[r2SCAN+rVV10] Rb2IrBr4F2 (space group I4/mmm): effective density of valence states at 300 K = 1.6e+20 per cm³, distance to the next valence band of its spin = 0.28 eV, distance to the valence top of the other spin = 0.27 eV
[r2SCAN+U+rVV10] (NH4)2CrF5·6H2O (space group P-3c1, trigonal): effective density of valence states at 300 K = 1.3e+21 per cm³, distance to the next valence band of its spin = 0.00 eV, distance to the valence top of the other spin = 1.34 eV
[r2SCAN+U] jarosite-type NaV3(SO4)2(OH)6: effective density of valence states at 300 K = 7.5e+20 per cm³, distance to the next valence band of its spin = 0.02 eV, distance to the valence top of the other spin = 1.97 eV
[r2SCAN+U] CuFeRhO4 (space group C222_1, orthorhombic): effective density of valence states at 300 K = 2.3e+20 per cm³, distance to the next valence band of its spin = 0.00 eV, distance to the valence top of the other spin = 0.00 eV
[r2SCAN] NaLi2PbF8 (space group P2/m): effective density of valence states at 300 K = 1.9e+20 per cm³, distance to the next valence band of its spin = 0.14 eV, distance to the valence top of the other spin = 0.36 eV
[r2SCAN+U+rVV10] KMgTiCl6 (space group C2/c, monoclinic): effective density of valence states at 300 K = 4.7e+20 per cm³, distance to the next valence band of its spin = 0.00 eV, distance to the valence top of the other spin = 1.83 eV
[r2SCAN+U] Zr3TiF15 (space group C2/c, monoclinic): effective density of valence states at 300 K = 1.4e+21 per cm³, distance to the next valence band of its spin = 0.00 eV
[r2SCAN+rVV10] Pa2ICl8 (space group C2/m, monoclinic): effective density of valence states at 300 K = 8.9e+20 per cm³, distance to the next valence band of its spin = 2.06 eV, distance to the valence top of the other spin = 2.09 eV